First-principles data

compound	space group	system	functional	result	experiment
Ca2PtPd	Fm-3m	Ni substituting for Pd, 1 in 8	r²SCAN	a-axis length 6.942 Å; average nearest-neighbor distance at the 8-coordinate dopant site 2.987 Å; change in cell volume per atom -0.486 %	-
MgNbCo₂	-	(110) film, about 11 Å thick	GGA-PBEsol	a-axis length 4.222 Å; b-axis lattice constant 5.971 Å; mean nearest-neighbour distance 2.490 Å; height difference Δz between the highest and lowest atoms 9.194 Å	-
Ca2Pt2Sn	C2/m	-	r²SCAN	a-axis length 9.909 Å; b-axis lattice constant 5.745 Å; c lattice constant 4.438 Å	-
Mg2Al3B10	P6/mmm	Ag substituting for Mg, 12.5% Ag	r²SCAN	a-axis length 3.023 Å; c lattice constant 16.79 Å; average nearest-neighbor distance at the 12-coordinate dopant site 2.556 Å; change in cell volume per atom 0.787 %	-
rhombohedral Pb₃Sn₂Se₂Te₃	R3m, rhombohedral	-	r²SCAN	a-axis length 4.474 Å; c lattice constant 54.76 Å	-
germanium-I	-	-	r²SCAN	a-axis length 5.674 Å	a = 5.66 Å (diamond, 300 K)
orthorhombic perovskite scandium aluminate	-	S_O defect (site 2 of 2), 1 in 24	HSE	a-axis length 5.295 Å; b-axis lattice constant 7.264 Å; c lattice constant 4.995 Å; average nearest-neighbor distance at the 4-coordinate dopant site 2.305 Å; change in cell volume per atom 3.838 %	-
hexagonal Mg₂Sc₃Ni₃	P6₃/mcm, hexagonal	Mn_Ni defect, 1 in 12	r²SCAN	a-axis length 7.726 Å; c lattice constant 5.395 Å; average nearest-neighbor distance at the 11-coordinate dopant site 2.853 Å; change in cell volume per atom 1.329 %	-
MgZnO2	C222	-	r²SCAN	a-axis length 4.527 Å; b-axis lattice constant 13.74 Å; c lattice constant 4.554 Å	-
rutile-type zirconia	-	F_O defect, 6.25% F	r²SCAN	a-axis length 4.894 Å; c lattice constant 3.265 Å; average nearest-neighbor distance at the 3-coordinate dopant site 2.286 Å; change in cell volume per atom 1.142 %	-
HfTa5C5	C2/m	-	r²SCAN	a-axis length 9.957 Å; b-axis lattice constant 4.503 Å; c lattice constant 6.283 Å	-
rhombohedral ordered Ga₀.₅Al₀.₅P₀.₈₇₅As₀.₁₂₅	R3m, rhombohedral	Si_Al defect (site 4 of 4), 1 in 12	r²SCAN	a-axis length 3.881 Å; c lattice constant 75.70 Å; average nearest-neighbor distance at the 4-coordinate dopant site 2.299 Å; change in cell volume per atom -0.610 %	-
tetragonal zinc oxide	I4cm, tetragonal	-	HSE	a-axis length 6.407 Å; c lattice constant 5.213 Å; density 5.052 g/cm³; mean nearest-neighbour distance 1.911 Å; minimum interatomic distance 1.911 Å	ZnO (zincite, P63mc): density 5.68 g/cm³ (specific gravity)
trigonal ordered Sn₀.₃₁₂₅Ge₀.₆₂₅Si₀.₀₆₂₅	P3m1, trigonal	-	GGA-PBEsol	a-axis length 4.179 Å; c lattice constant 27.69 Å	-
orthorhombic Cu₂AlTeSe₂	Cmc2₁, orthorhombic	-	r²SCAN	a-axis length 11.92 Å; b-axis lattice constant 6.903 Å; c lattice constant 6.697 Å; density 5.301 g/cm³; mean nearest-neighbour distance 2.417 Å; minimum interatomic distance 2.380 Å	-
monoclinic Ga₂AlAs₃	C2, monoclinic	Ge_As defect (site 2 of 3), 1 in 24	r²SCAN	a-axis length 12.69 Å; b-axis lattice constant 5.681 Å; c lattice constant 8.005 Å; average nearest-neighbor distance at the 4-coordinate dopant site 2.423 Å; change in cell volume per atom 0.119 %	-